Simulation summary

HSE06 hybrid DFT run on CoAg (P-3m1) finished: formation energy = 0.13 eV/atom
HISS run on CaCuBi (P-62m), (10-10) surface, 12.4 Å film (remark: doubtful) finished: calculated band gap = 0.20 eV
r2SCAN meta-GGA run on MoPd5 (Cmmm) finished: lattice constant a = 3.922 Å, lattice constant b = 11.66 Å, lattice constant c = 3.910 Å
SevenNet-0 (machine-learned potential) run on In2BPAs2 (Imm2) (remark: doubtful: it relaxed to a cell whose proportions differ from the given one's by over 8%) finished: lowest optical phonon at the zone centre (negative if imaginary) = 35.28 cm⁻¹